Simulation summary

Ir3NiSi8 (space group Pmmm, #47) by GGA-PBE -> volume per atom 15.0 Å³/atom
Sr2TiHfO6 (space group Amm2, #38) by LDA+U (remark: doubtful) -> me* 1.50 m0
hcp Cd by CHGNet 0.3.0 (machine-learned potential) -> incompressibility 39 GPa [observed: bulk modulus = 46.7 GPa (298 K, isothermal)]
Ag2Y (space group Fd-3m, #227) by LDA (remark: without LO-TO splitting) -> highest phonon wavenumber at q = 0 (without LO–TO splitting) 231 cm-1
Pd2GeSi (space group Pmc21, #26) by MACE-MPA-0 (machine-learned potential) -> isotropic shear modulus μ (Hill approximation) 49.78 GPa, E_Hill 131.6 GPa
Y4AgHg2Cd (space group R-3m, #166) by GGA-PBEsol -> calculated band-gap energy 0.00 eV
TaNbIr2 (space group P4/mmm, #123), (001)-plane biaxial strain: +1.6% by optB88-vdW -> lowest zone-centre optic mode frequency (negative when imaginary) 86.12 cm-1
paraelectric SbSI (space group Pnma) by rev-vdW-DF2 -> calculated direct band gap 1.631 eV [observed: smallest direct gap = 1.88 eV (paraelectric, along c, 298 K, E parallel to c, absorption edge)]
Ga4Se3S (space group R3m, #160) by PET-OMat-S+D3(BJ) (machine-learned potential) -> incompressibility 32 GPa
CsCl-type CsBr, (110)-plane biaxial strain: -1.2% by LDA -> strain energy 1.483 meV per atom, avg. in-plane stress (+ = tension) -0.572 GPa
Mg3Zn2O5 (space group C2/m, #12), (001)-plane biaxial strain: +1.6% by GLLB-SC (remark: doubtful) -> hole effective mass mh* harmonically averaged over directions 1.102 m0
GeBi2Te4, sheet by PW91 -> lowest zone-centre optic mode frequency (negative when imaginary) 24.69 cm-1
L10 MnGa (space group P4/mmm) by GGA-PBEsol -> volume per atom 12.8 Å³/atom
GaAlSb2 (space group P-4m2, #115) by r²SCAN -> ΔHf -0.24 eV per atom
HfMoN2 (space group P-6, #174) by PET-OMat-S (machine-learned potential) -> lowest zone-centre optic mode frequency (negative when imaginary) 132.0 cm-1
HfSnO2 (space group P321, #150) by LDA (remark: doubtful: it includes the strain energy of another functional's geometry) -> ΔHf -1.87 eV per atom